PBEsol on HSE06 geometries run on diamond cubic Si in Fd-3m, As on Si's site next to Pt on Si's site, charge -1, spin 1, about C3v symmetry, nucleus: Si with 4 Si at 2.36 Å, 7.69 Å from the atom with the most spin, mean of 6 alike (remark: the ground state is unsure; sensitive to the k-mesh) finished: ∫(ρ↑ − ρ↓) dV over the atom's Voronoi cell = 0.016 electrons